First-principles data

Cr-site Ti (Ti_Cr) in FeCr2S4 (I4_1/amd) (1 out of 8) was studied in LDA (remark: doubtful: it includes the strain energy of another functional's geometry), where its ΔE_sub equals -2.04 eV.
Within PW91, Al-site In (In_Al) in B1 AlN (1 out of 27) (remark: doubtful: it includes the strain energy of another functional's geometry) is found to have a ΔE_sub of 5.24 eV.
C substituting for N (site 1 of 6) in InGa3Al2N6 (Cm) (1 in 12) was studied in SevenNet-0+D3(BJ) (machine-learned potential), where its ΔE_sub equals 3.24 eV.
W-site In (In_W) in WMoTe4 (P-6m2) (1 out of 4) was studied in PET-OMat-S (machine-learned potential) (remark: doubtful: it includes the strain energy of another functional's geometry), where its ΔE_sub equals 2.02 eV.
Within PBEsol, Nb substituting for Ti in Hf2ZrTi2N5 (C2/m) (1 in 6) is found to have a ΔE_sub of 1.23 eV.
Within r2SCAN, Cl substituting for O (site 1 of 3) in BaSrTa2O6 (P4/mmm) (1 in 24) is found to have a ΔE_sub of 5.28 eV.
S-site Sb (Sb_S) (next to 4 Cd) in Cd5ZnS3Se3 (P3m1) (1 out of 9) was studied in MACE-MPA-0 (machine-learned potential), where its ΔE_sub equals 1.72 eV.
Within LDA, O-site N (N_O) (next to 2 Ir and 1 Ru) in RuIrO4 (Cmmm) (-1.5% biaxial strain in the (100) plane ({110} in the parent tetragonal cell), 1/16 doping) (remark: doubtful: it includes the strain energy of another functional's geometry) is found to have a ΔE_sub of 2.13 eV.
N-site O (O_N) (site 1 of 3) in Sc3In2N5 (C2/m) (1 out of 15) was studied in SevenNet-l3i5 (machine-learned potential), where its ΔE_sub equals -2.65 eV.
Na-site Li (Li_Na) (site 2 of 2) in Na2AlInSi4O12 (C2) (1 out of 4) was studied in PBE, where its ΔE_sub equals -0.16 eV.
S-site Br (Br_S) in α-SnS (Pnma) (+2.4% (100) epitaxial strain, dopant fraction 1/16) was studied in PET-OMat-S (machine-learned potential) (remark: doubtful: it includes the strain energy of another functional's geometry), where its ΔE_sub equals -0.10 eV.
Within SevenNet-l3i5 (machine-learned potential), Bi substituting for Te (next to 3 Sb) in GeSb2Se2Te2 (R3m) (1 in 8) (remark: doubtful: it includes the strain energy of another functional's geometry) is found to have a ΔE_sub of 0.43 eV.
Within PBEsol, La-site Ba (Ba_La) in LaMnSi2 (Cmcm) (-1% (010) epitaxial strain, dopant fraction 1/8) (remark: doubtful) is found to have a ΔE_sub of 1.85 eV.
Ti-site Sc (Sc_Ti) (site 1 of 2) in Ti4Co4SbAs3 (P-43m) (1 out of 8) was studied in MACE-MPA-0 (machine-learned potential), where its ΔE_sub equals -0.32 eV.
Within PET-MAD-S 1.6 (machine-learned potential), Sn-site Sb (Sb_Sn) in perovskite BaSnO3 (1 out of 8) is found to have a ΔE_sub of 0.41 eV.
Within LDA, Sn-site Al (Al_Sn) (site 2 of 2) in PbSn2C3 (P3m1) (1 out of 8) (remark: doubtful: it includes the strain energy of another functional's geometry) is found to have a ΔE_sub of -0.64 eV.